First-principles data

Crystal; Case; Functional; on-site force constant of V along the softest direction [eV/Å²]; on-site force constant of V along the intermediate principal axis [eV/Å²]; on-site spring constant k_max of vanadium in the direction of greatest stiffness [eV/Å²]
3C-SiC; substitutional vanadium impurity at the C site, charge +1, 2 unpaired electrons, V relaxed off the site, like an interstitial beside a vacancy; r2SCAN; 12.3; 28.8; 31.5
β-Ga2O3; substitutional vanadium impurity at the Ga site, octahedral Ga site, charge +2; HSE06; 24.4; 30.8; 38.0